First-principles data

Task: estimate the r²SCAN result for Ni-decorated Σ3 (111)[1-10] STGB of BCC W (solute coverage 1.44 atoms/nm²) (remark: this method missed its lab check).
Answer: segregation energy from its most stable site in bulk W (negative if bound) (most stable site) -2.06 eV